* amorphous SiO2 with 4.1 OH per nm², bis(acetylacetonato)dicarbonylruthenium adsorbed on a full inhibitor layer of bis(dimethylamino)dimethylsilane (bound by SiMe2(NMe2)2 + H* → SiC4H12N* + C2H7N; 2.1 per nm²), less one molecule per cell,, 1.45 nm² cell, gas at 10 Pa: transition-state theory on ωB97M-V//r2SCAN+rVV10 (remark: not checked against measurements; one patch of a glass that a learned potential made; the reference layer relaxed to a lower form; the slab has a lower form; with estimated vibrations) base-10 logarithm of the equilibrium fractional coverage of the intact adsorbate at 250 °C, without reactions -3.0